[hybrid DFT (HSE06)] FeGeO3 clinopyroxene (No. 15): net spin moment = 0.8 Bohr magnetons per atom
[optPBE-vdW] LiRhZn (No. 6): electronic DOS in a window of about ±0.4 eV centered on the Fermi energy = 0.587 states/eV per atom
[MACE-MPA-0 (machine-learned potential)] MgCdZn4S6 (No. 8): polycrystalline shear wave velocity = 2.646 km/s, Debye characteristic temperature from elastic data = 316.7 K
[DFT-PBEsol] CaAgF4 (I41/a), (001) surface, 10.1 Å film: workfunction = 6.3 eV
[MACE-MPA-0 (machine-learned potential)] La2NiGaSi2 (No. 44): volume per atom = 22 Å3/atom
[HISS] ordered Mg0.5Hg0.5O (No. 15): theoretical band-gap energy = 4.0 eV
[DFT (r2SCAN)] Ta8RuAlC6 (No. 187), Sc-for-Ta substitution (ScTa) (site 2 of 4), 3.12% Sc: unit cell dimension a = 3.118 Å, c-axis lattice parameter = 24.04 Å, ⟨d_NN⟩ (dopant site, 3-fold coordination) = 2.229 Å, change in cell volume per atom = 0.315 %
[optB86b-vdW] Zr4IrGa (No. 124): electronic DOS in a window of about ±0.4 eV centered on the Fermi energy = 1.218 states/eV per atom
[DFT (r2SCAN)] Rh2Al2Si (No. 164): unit cell dimension a = 4.059 Å, c-axis lattice parameter = 5.176 Å, density ρ = 6.471 g/cm³, mean nearest-neighbour distance = 2.493 Å, mean separation ⟨d⟩ between silicon and its 6 closest neighbors = 2.468 Å
[DFT (r2SCAN)] Ni2PtF8(0 0 1) slab (No. 12), 4.2 Å film (remark: not the ground state): ionization potential (IP) = 7.4 eV
[N12] Mg3HfIn4 (C2/m), Zn substituting for In, 1 in 16: electronic DOS in a window of about ±0.4 eV centered on the Fermi energy = 0.455 states/eV per atom
[BEEF-vdW] TbIr2B2 (No. 70): electronic DOS in a window of about ±0.2 eV centered on the Fermi energy = 1.266 states/eV per atom, DOS spin polarization near E_F = -71.37 %, maximum local spin moment = 5.577 μ_B
[DFT-PBEsol] TaSn2(1 0 0) slab (No. 70), 8.4 Å film: surface formation energy = 1.6 J m-2
[rVV10] Ba2WO5 (No. 62), Se-for-O substitution (SeO) (site 3 of 4), 1 in 20 (remark: doubtful: it includes the strain energy of another functional's geometry): substitutional energy = 4.4 eV
[DFT-PBEsol] InSn2Se4 (No. 122), neutral Sn antisite on the In site (SnIn), 28-atom cell: mean outward NN displacement Δr around the defect = 0.078 Å, largest displacement of a host atom = 0.561 Å
[BEEF-vdW] Y2Ni8InSnAl4 (No. 12): formation energy from the elements = -0.4 eV per atom